amorphous InGaZnO4 (cooled at 270 K/ps), H atom (of a hydroxyl; nearest O at 0.969 and 2.25 Å; its O has In at 2.16 Å (which has 6 O), In at 2.25 Å (6 O), Zn at 2.26 Å (5 O), Zn at 2.45 Å (5 O)) at interstitial H (charge +1; as a hydroxyl; nearest metals In at 2.5 Å, Zn at 2.5 Å, Zn at 2.7 Å, Zn at 2.7 Å and In at 2.7 Å) by HSE06 on r2SCAN geometries (remark: such values missed their lab check, which had only other elements; a learned potential made the glass) => ²H QCC (C_Q) 0.291 MHz, ηQ 0.03